formula, space group, system, functional, remark, net spin moment of the cell [μB], largest spin moment on one atom [μB]
ordered Mg₀.₁₂₅Cd₀.₂₅Zn₀.₆₂₅O, "Pm, #6", "neutral Zn vacancy (site 2 of 5), supercell of 32 atoms", optPBE-vdW, "doubtful: the moment doesn't fit the electron count, so bands are partly filled on this k-mesh", 1.754, 0.274
MgNiO₃, "R3̄, #148", "neutral O vacancy, supercell of 40 atoms", GGA-PBEsol, -, 2, 0.613
CaBi₂O₆, "P4₂/mnm, #136", "neutral Bi vacancy, supercell of 36 atoms", r2SCAN meta-GGA, -, 5, 0.878
InAl₅P₃Sb₃, "P3m1, #156", "In-site Cd, 1 of 4 replaced", r2SCAN meta-GGA, "doubtful: the moment doesn't fit the electron count, so bands are partly filled on this k-mesh", 0.556, 0.083
LiScTi2O6, Pmc21, "Pb substituting for Li, 1 in 4", GGA-PBEsol, -, 1, 0.109
stannite Cu2ZnGeSe4, I-42m, "V substituting for Cu, 1 in 8", r2SCAN meta-GGA, "doubtful: the moment doesn't fit the electron count, so bands are partly filled on this k-mesh", 3.4, 2.424
alpha-HgS, -, "Hg-site Re, 1 of 12 replaced", DFT-LDA, -, 1, 0.524
YMnAlS₄, "Imma, #74", "Al-site Ge, 1 of 4 replaced", r2SCAN meta-GGA, "not the ground state; doubtful: the moment doesn't fit the electron count, so bands are partly filled on this k-mesh", 19.32, 4.473
chalcopyrite CuBSe₂, "I4̄2d, #122", "Cu-site W, 1 of 8 replaced", r2SCAN meta-GGA, -, 0.998, 0.496
Ba3CrO5, I4/mcm, "neutral O vacancy (next to 6 Ba), 36-atom cell", r2SCAN+rVV10, -, 10, 1.744
beta-NiC₂O₄, -, "Ni-site Co, 1 of 4 replaced", GGA-PBEsol, not the ground state, 9, 2.562
y-Y₂Si₂O₇, -, "Si-site Fe (site 1 of 2), 1 of 8 replaced", GGA-PBEsol, -, 4, 2.750